DFT results

Formula & Space group & Method & Calculated bandgap energy [eV] & observed \\
\hline
orthorhombic Cd4ZnTe5 & Imm2, orthorhombic & HSE06@PBE & 1.32 & Cd0.8Zn0.2Te (alloy, F-43m): optical gap = 1.57 eV (300 K, transmission cut-on energy, optical transmission) \\